Computed values

crystal & symmetry & system & theory & E$_{surf}$ [J/m^2] \\
\hline
ordered Hf$_{0.25}$Ti$_{0.75}$C & Pm$\bar{3}$m & (110) surface plane, top layer half a plane of Ti$_{2}$C$_{2}$, then HfTiC$_{2}$ & r2SCAN meta-GGA & 2.73 \\